DFT results

Q: What does HISS give for a lattice vacancy in germanium (net magnetization 2 μB (q = -2), 1 μB (q = -3)) (remark: the spin is unsure; from an extrapolated curve; such barriers missed their lab check, and real ones can be far lower)?
A: The classical capture barrier from the configuration-coordinate curves (electron capture at charge -2) is 0.04 eV.

Task: estimate the HISS result for P on O's site in InGaZnO4 (P2/m) (with its cations ordered, on the O site with 3 In + 1 Zn neighbours at a mean 2.12 Å, net spin 0 μB at charge +7 and 1 μB at charge +6, in a metastable form at charge +6) (remark: it has rearranged away from the named sites; one charge is never the lowest (negative U); an unsure charge correction; from an extrapolated curve; such barriers missed their lab check, and real ones can be far lower).
Answer: classical capture barrier from the configuration-coordinate curves (electron capture at charge +7) 0.07 eV, Marcus capture barrier (electron capture at charge +7) 0.03 eV and Marcus capture barrier (hole capture at charge +6) 0.22 eV

Task: estimate the r2SCAN meta-GGA result for a vacancy of Si in HfSiO4 (I41/amd) (net spin 1 μB at charge -1 and 2 μB at charge -2, in a metastable form at charge -1) (remark: may be a broken-symmetry spin state; one charge is never the lowest (negative U); the spin is unsure; such barriers missed their lab check, and real ones can be far lower).
Answer: classical capture barrier from the configuration-coordinate curves (hole capture at charge -2) 0.12 eV and Marcus capture barrier (hole capture at charge -2) 0.06 eV

Q: What does HISS give for a vacancy of Si next to interstitial F in diamond cubic Si (Fd-3m) (net spin 1 μB at charge 0 and 2 μB at charge -1) (remark: the spin is unsure; from an extrapolated curve; such barriers missed their lab check, and real ones can be far lower)?
A: The classical capture barrier from the configuration-coordinate curves (electron capture at charge 0) is 0.00 eV.

Q: What does r2SCAN meta-GGA give for Cr incorporated on the In sublattice in bixbyite indium sesquioxide (In site type: 6 × O at mean 2.19 Å, spin polarization 2 μB at q = +1 and 3 μB at q = 0, metastable minimum used for q = 0) (remark: such barriers missed their lab check, and real ones can be far lower)?
A: The classical capture barrier from the configuration-coordinate curves (electron capture at charge +1) is 0.05 eV.

Task: estimate the r2SCAN meta-GGA result for an interstitial C atom in β-silicon nitride (spin-polarized, total moment 1 μB at charge state -3 and 0 μB at charge state -4, not the lowest-energy structure but a metastable one at charge state -3) (remark: one charge is never the lowest (negative U); the same atoms are lower as another defect; an unsure charge correction; such barriers missed their lab check, and real ones can be far lower).
Answer: classical capture barrier from the configuration-coordinate curves (electron capture at charge -3) 0.00 eV, Marcus capture barrier (electron capture at charge -3) 0.01 eV and Marcus capture barrier (hole capture at charge -4) 0.88 eV

Q: What does r2SCAN meta-GGA give for N incorporated on the O sublattice in beta-gallia (C2/m, No. 12) (O site type: 3 × Ga at mean 1.87 Å, spin polarization 1 μB at q = 0 and 0 μB at q = -1, metastable minimum used for q = -1) (remark: the host also self-traps holes; from an extrapolated curve; such barriers missed their lab check, and real ones can be far lower)?
A: The classical capture barrier from the configuration-coordinate curves (hole capture at charge -1) is 0.39 eV.

Task: estimate the HISS result for interstitial K in α-quartz SiO2 (P3221) (net spin 1 μB at charge 0 and 0 μB at charge -1, in a metastable form at charge 0) (remark: one charge is never the lowest (negative U); such barriers missed their lab check, and real ones can be far lower).
Answer: classical capture barrier from the configuration-coordinate curves (electron capture at charge 0) 0.11 eV, Marcus capture barrier (electron capture at charge 0) 0.01 eV and Marcus capture barrier (hole capture at charge -1) 1.57 eV

Q: What does r2SCAN meta-GGA give for Pt incorporated on the Hf sublattice in HZO (Pc, No. 7) (spin-polarized, total moment 0 μB at charge state -2 and 1 μB at charge state -3, not the lowest-energy structure but a metastable one at charge state -3) (remark: one charge is never the lowest (negative U); the host also self-traps holes; such barriers missed their lab check, and real ones can be far lower)?
A: The classical capture barrier from the configuration-coordinate curves (hole capture at charge -3) is 1.55 eV.

Q: What does DD-r2SCAN give for the Cd-vacancy pair (Cd_Ga–Vac_N) in gallium(III) nitride (net magnetization 0 μB (q = +2), 1 μB (q = +1)) (remark: one charge is never the lowest (negative U); from an extrapolated curve; such barriers missed their lab check, and real ones can be far lower)?
A: The classical capture barrier from the configuration-coordinate curves (electron capture at charge +2) is 0.97 eV.

Task: estimate the HISS result for Au incorporated on the Hf sublattice in monoclinic hafnium dioxide (P21/c, No. 14) (net magnetization 1 μB (q = -2), 0 μB (q = -3)) (remark: it has rearranged away from the named sites; the carrier changes its orbital on the way; one vibration describes it poorly; the host also self-traps holes; from an extrapolated curve; such barriers missed their lab check, and real ones can be far lower).
Answer: classical capture barrier from the configuration-coordinate curves (hole capture at charge -3) 0.35 eV

Q: What does HSE06 hybrid DFT give for antisite As on the Ga sublattice in gallium(III) arsenide (net magnetization 0 μB (q = +2), 1 μB (q = +1)) (remark: from an extrapolated curve; such barriers missed their lab check, and real ones can be far lower)?
A: The classical capture barrier from the configuration-coordinate curves (electron capture at charge +2) is 0.79 eV.